Simulation summary

| compound | symmetry | functional | calculated Eg [eV] |
|---|---|---|---|
| Rb9Cu9W2S13 | P21 | r2SCAN | 0.00 |
| Li3Bi(C6H4O3N)4·4H2O | P1 | r2SCAN+D4 | 0.48 |
| tetragonal RaBa3SrO(O2)4 | P4/nmm | HSE06 | 3.70 |
| triclinic BiAs3O6 | P-1 | HSE06 | 4.15 |
| triclinic Ba24AuZr5O36 | P-1 | r2SCAN0 | 3.27 |
| monoclinic Sr4AgO4(O2) | C2/c | HSE06 | 1.98 |
| triclinic GeSi38BC39As | P1 | HSE06 | 2.88 |
| orthorhombic GaGe2Si15Te2 | Cmc21 | HSE06 | 0.95 |